First-principles data

PBE gives In₂Ga₂Sb₃P (No. 160) (remark: doubtful: the cell and its end members may not have kept one structure) an InGaP₂–InGaSb₂ mixing energy (R3m endmembers as reference) of 16.98 meV per atom.